| Crystal | Symmetry | Case | Functional | Result |
|---|---|---|---|---|
| TaMoSi | - | (010) film, about 12 Å thick ({100} on the underlying tetragonal axes) | PBEsol+DMFT | maximum long-time d-shell magnetic moment in the paramagnetic phase 0.313 μB; maximum equal-time d-shell moment 1.830 μB; mass enhancement m*/m 1.089 |
| Ni$_8$Sb | I4/mmm | (110) facet, thickness t = 10.6 Å | PBEsol+DMFT | maximum long-time d-shell magnetic moment in the paramagnetic phase 0.450 μB; maximum equal-time d-shell moment 1.017 μB; mass enhancement m*/m 2.257 |
| rhombohedral CuLaO$_3$ | - | Pb substitutional on Cu, substituted fraction x = 1/8 | PBEsol+DMFT | maximum long-time d-shell magnetic moment in the paramagnetic phase 0.339 μB; maximum equal-time d-shell moment 0.967 μB |
| MoS$_3$TeW | R3m | - | PBEsol+DMFT | maximum long-time d-shell magnetic moment in the paramagnetic phase 0.045 μB; maximum equal-time d-shell moment 1.758 μB |